| compound | symmetry | system | functional | result |
|---|---|---|---|---|
| (1 0 0) tetragonal Ti2Pd2In surface | #127 | 11.0 Å film | DFT-r2SCAN | nearest-neighbor distance averaged over all atoms 2.649 Å; height difference between the highest and lowest nuclei in the film 9.268 Å; minimum distance between any two atoms 2.537 Å |
| triclinic CuSiF6 | #2 | - | B3PW91 | net magnetic moment μ 0.1 Bohr magnetons per atom |